DFT results

a-Al₂O₃ (7.2 OH/nm²), reaction O-H* + MoCl5 → O-MoCl4* + HCl at a full inhibitor layer of butylsilane (bound by SiH3(nBu) + H* → SiC4H11* + H2; 2.7 per nm²), less one molecule per cell,, 1.11 nm² periodic slab, gas held at 10 Pa by transition-state theory on rev-vdW-DF2//r2SCAN+rVV10 (remark: not checked against measurements; one patch of a glass that a learned potential made; the slab has a lower form; with estimated vibrations) => log10 of the site-normalized net reaction rate in s⁻¹ at 250 °C, with competing channels neglected 0.2, log10 of the site-normalized net reaction rate in s⁻¹ at 400 °C, with competing channels neglected -0.1, log10 of the site-normalized net reaction rate in s⁻¹ at 550 °C, with competing channels neglected -0.3
W_3 on the (101) surface of α-cristobalite SiO₂ bearing 4.9 Cl atoms per nm², most stable structure located, not reacted with the substrate by rev-vdW-DF2 (remark: the same calculation in r2SCAN+rVV10 missed its lab check; rests on an intact structure that is metastable against reacting with the surface) => average adatom–adatom binding energy per atom of the cluster, isolated-adatom reference (positive = attractive) 3.51 eV, detachment energy of one atom to an isolated adatom 5.35 eV, energy per metal atom referenced to the bulk phase of the metal 4.91 eV, per-atom atomization energy of the supported cluster, to free atoms and the bare surface 3.82 eV
Mo (110), bare, reaction MoCl5 → MoCl4* + Cl* at a full inhibitor layer of butylamine (bound by BuNH2 → C4H10N* + ½ H2; 5.9 per nm²), less one molecule per cell,, cell footprint 1.54 nm² by r2SCAN+rVV10 (remark: not checked against measurements; other bonds change too) => reaction energy with the products still adsorbed, referenced to the separated reactants -5.47 eV
Ru(C2H5)Cp(CO) adsorbed on Ru(0001) by rev-vdW-DF2 (remark: some starts fell apart, so it may be short-lived) => q_Bader(ads) -0.39 e, adsorption-induced work function change at a coverage of one adsorbate per 1.59 nm² -0.86 eV, highest harmonic vibrational frequency of the adsorbate 3162 cm-1
H-terminated Si(001)-(2×1) with one subsurface P atom directly below the reaction site, reaction BH3(g) + H* → BH2* + H2(g) (exchange with a surface group; the two bonds swap partners) at a surface Si atom, cell cross-section 2.36 nm² parallel to the surface by r2SCAN+rVV10 (remark: not checked against measurements; a higher saddle may lie on the way; the saddle covers only a later part of the step) => Ea from the adsorbed state 0.74 eV, ΔE‡ measured from the infinitely separated reactants -0.14 eV
pristine (1̄11) facet of m-HfO₂, surface Hf atom (bonded to 6 O; 1.4 Å below the surface's top heavy atom; one of 9 alike) by r2SCAN+rVV10 => smallest bond length d(Hf–O) 2.05 angstrom, longest Hf–O bond length 2.13 angstrom
the gas-phase ion-pair formation e⁻ + Nb(SiH3)Cl4 → NbCl4⁻ + SiH3⁺ + e⁻ by PBE0-D3(BJ)//ωB97X-D3(BJ) (remark: not checked against measurements) => thermodynamic energy threshold E_thr at 0 K 7.06 eV
β-Si₃N₄, N-site vacancy neighboring C at the Si position (V_N–C_Si), charge -2, spin 1/2, on the N site with 3 Si at a mean 1.74 Å, about C1 symmetry, nucleus: Si with 4 N at 1.72 to 1.73 Å, 2.59 Å from the atom with the most spin by PBEsol on HSE06 geometries (remark: the isotropic part lacks core polarization) => isotropic part of the ²⁹Si hyperfine tensor -61.2 MHz, axial component b of the ²⁹Si hyperfine tensor (A∥ = a + 2b) -3.57 MHz